Computed values

formula  system  theory  remark  result
Re at the coincidence interface of Cu(111) with N-terminated WC-type TaN(0001)  one solute atom per 0.66 nm², matched at 4:3 surface cells, rotated by 30°, TaN strained by -0.6% and -0.6%  RPBE  not checked against measurements; an idealized interface, with no sites tried inside the TaN  min E_seg vs. substitutional solute in bulk Cu (E_seg < 0: segregation favored) -0.91 eV
La segregated to the coincidence interface between Cu(111) and Ru(0001)  1 solute per 0.72 nm², 13:12 surface unit cell match, twist angle 16.1°, Ru strain -2.7% and -2.7%  DFT (r2SCAN)  not checked against measurements; an idealized interface, with no sites tried inside the Ru  min E_seg vs. substitutional solute in bulk Cu (E_seg < 0: segregation favored) -1.19 eV
Ta at the Σ9 symmetric tilt grain boundary with [1-10] tilt axis and (114) habit plane in fcc Cu  solute swapped for a Cu atom 3.2 Å from the plane of the boundary, one per 1.08 nm² of boundary area  DFT (r2SCAN)  this method missed its lab check  segregation energy ΔE_seg from a bulk Cu substitutional site (negative if bound) -0.02 eV